{"formula": "ordered TiGe0.5Si1.5", "sg": "C2, #5", "xc": "r2SCAN meta-GGA", "volume [Å³/atom]": 14}
{"formula": "MgZnCd2O4", "sg": "Cmc21", "xc": "DFT (PBEsol)", "electron effective mass [m_e]": 0.13}